DFT results

Q: What does PBEsol give for RhNaSe2 in R-3m, no. 166?
A: The enthalpy of formation is -0.69 eV/atom.